C3Te2 (Cmce), at 8 GPa
functional: optPBE-vdW
volume: 16.3 Å³ per atom

Ti5FeZn4 (#123)
functional: DFT-PBEsol
volume: 14.4 Å³ per atom